O2-adsorbed slab of hydroxylated tetragonal SrTiO3(001), SrO-ended, with 3.3/nm² OH bridging pairs of Sr and 3.3/nm² lattice OH, 0.83 intact molecules per nm²
functional: r²SCAN+rVV10
remark: the real surface's reconstruction is left out; the surface is metastable, as it has a lower form
shortest bond from adsorbate O to surface Sr: 3.09 Å
largest change in O-O bond length on adsorption: 0.000 Å